Calculated properties

r2SCAN+rVV10 gives Ba-doped monoclinic Hf₀.₇₅Zr₀.₂₅O₂ (P21/c) with Ba on 6.25% of cation sites and charge-compensating vacancies on 3.12% of O sites (0 GPa, Hf₂₃Zr₇Ba₂O₆₂ quasirandom supercell, single configuration) a mean Bader charge of Ba of 1.54 e, a mean Bader charge of Hf of 2.71 e, a mean Bader charge of Zr of 2.66 e and a mean Bader charge of O of -1.36 e.
r2SCAN+rVV10 predicts that polar orthorhombic HfO₂ (space group 29) with cation-site Ba at 6.25% and compensating O vacancies on 3.12% of the O sublattice (coherent with the (001) plane of the polar phase at -2% biaxial strain, in its own most stable orientation, one SQS supercell (Hf₃₀Ba₂O₆₂)) has a mean Bader charge of Ba of 1.53 e, a mean Bader charge of Hf of 2.72 e and a mean Bader charge of O of -1.36 e.